monoclinic CsRh3O6 [C2/m]; r2SCAN; shear modulus: 25 GPa; Young's modulus: 67 GPa
trigonal thorium disulphide [P-3m1]; r²SCAN+D4; shear modulus: 14 GPa; Young's modulus: 35 GPa
triclinic Lu7AgGe4O20 [P-1]; r2SCAN; shear modulus: 50 GPa; Young's modulus: 126 GPa
monoclinic CsPa3O2N4 [P21/c]; r²SCAN+rVV10; shear modulus: 53 GPa; Young's modulus: 140 GPa
monoclinic Sc3Ta2S10 [C2/m]; r²SCAN+D4; shear modulus: 20 GPa; Young's modulus: 51 GPa
trigonal Mg2Zn3Sb4O15 [P3c1]; r2SCAN; shear modulus: 91 GPa; Young's modulus: 235 GPa
monoclinic TlNbO4 [P2/c]; r2SCAN; shear modulus: 49 GPa; Young's modulus: 132 GPa
rhombohedral BeCo2Al6O12 [R-3m]; r²SCAN+U; shear modulus: 116 GPa; Young's modulus: 295 GPa
Ti2InN MAX phase; r2SCAN; shear modulus: 95 GPa; Young's modulus: 235 GPa
W5Si3 [I4/mcm]; r2SCAN; shear modulus: 137 GPa; Young's modulus: 354 GPa
orthorhombic Pd8AlGe2 [Immm]; r2SCAN; shear modulus: 54 GPa; Young's modulus: 145 GPa
TlBr [Cmcm]; r²SCAN+rVV10; shear modulus: 8 GPa; Young's modulus: 22 GPa; vs experiment: TlBr (Pm-3m): shear modulus 8.7 GPa, Young's modulus 23 GPa
tetragonal CaMgCo2Si2 [P4/nmm]; r²SCAN+rVV10; shear modulus: 51 GPa; Young's modulus: 119 GPa
trigonal barium zinc oxide [P3121]; PBEsol; shear modulus: 34 GPa; Young's modulus: 92 GPa
orthorhombic Yb6Cu22Zn [Immm]; r2SCAN; shear modulus: 38 GPa; Young's modulus: 101 GPa
orthorhombic CoNi5Sn2 [Amm2]; r2SCAN; shear modulus: 70 GPa; Young's modulus: 186 GPa
orthorhombic FeThO3 [Pnma]; r²SCAN+U; shear modulus: 60 GPa; Young's modulus: 160 GPa
cubic TiNiZn2 [F-43m]; r2SCAN; shear modulus: 54 GPa; Young's modulus: 144 GPa
rhombohedral ScAl3F12 [R-3c]; r2SCAN; shear modulus: 49 GPa; Young's modulus: 98 GPa
cubic monocalcium gallate [Fd-3m]; r2SCAN; shear modulus: 42 GPa; Young's modulus: 116 GPa
monoclinic MgZn5Ga3Sb3N12 [Pc]; r²SCAN+rVV10; shear modulus: 80 GPa; Young's modulus: 206 GPa
cubic Os2TiSn [Fm-3m]; r²SCAN+rVV10; shear modulus: 137 GPa; Young's modulus: 349 GPa
Mg10Sb2Te7 [C2]; r²SCAN+rVV10; shear modulus: 14 GPa; Young's modulus: 37 GPa
hexagonal PtGa [P63/mmc]; r2SCAN; shear modulus: 45 GPa; Young's modulus: 123 GPa
tetragonal PtTi15O32 [I-4m2]; r²SCAN+U; shear modulus: 63 GPa; Young's modulus: 171 GPa
tetragonal AcTa2Ru3 [P4/mmm]; r2SCAN; shear modulus: 76 GPa; Young's modulus: 198 GPa
monoclinic Na3Ga(HPO4)(PO4)(OH) [C2/m]; r2SCAN; shear modulus: 32 GPa; Young's modulus: 83 GPa
monoclinic CaSc7In8Te16 [C2/m]; r2SCAN; shear modulus: 23 GPa; Young's modulus: 57 GPa
orthorhombic La4N2S3 [Pnnm]; r2SCAN; shear modulus: 31 GPa; Young's modulus: 78 GPa
Sr3GaTe4 [R-3m]; r2SCAN; shear modulus: 18 GPa; Young's modulus: 45 GPa
orthorhombic Ca2PdAu [Amm2]; r2SCAN; shear modulus: 23 GPa; Young's modulus: 61 GPa
Hf2ZrNbMoC5 [P63mc]; r2SCAN; shear modulus: 196 GPa; Young's modulus: 477 GPa